Within HSE06 hybrid DFT, La on Mo's site in 3R-MoS2 [R3m] is found to have a dNN(La–S) at q = -3 of 2.69 angstrom and a displacement of La from the lattice site in charge state -3 of 0.05 angstrom.